Compound	System	Method	Remark	E_a from the adsorbed reactant [eV]
dissociation of adsorbed CH3CH(CH3)NCHCHNC(CH)CH3 into adsorbed CH3CH(CH3)NCCHNC(CH)CH3 and H on the Al/Co-terminated CoAl(110) surface	-	optB88-vdW//rev-vdW-DF2	the same calculation in rev-vdW-DF2 missed its lab check; the program warned about an electronic state	0.81
surface reaction cyclo[CH(O)CHCHCHCH](ads) → cyclo[CCHCH(O)CHCH](ads) + H(ads) on W(110)	-	rev-vdW-DF2	this method missed its lab check	0.78
bond cleavage in CH3NCH* to yield CH3N* and CH* on the Si-terminated TiSi(210) slab (bulk cell with b < c < a)	-	optB88-vdW//rev-vdW-DF2	the same calculation in rev-vdW-DF2 missed its lab check	0.86
the reaction Ru(chd)* → Ru(cyclo[CH2CHCHCHCHCH])* + H* on Al-terminated RuAl(100)	chd: 1,3-cyclohexadiene	r²SCAN+rVV10//rev-vdW-DF2	the same calculation in rev-vdW-DF2 missed its lab check; the barrier may be too low, as DFT didn't follow the whole path	0.59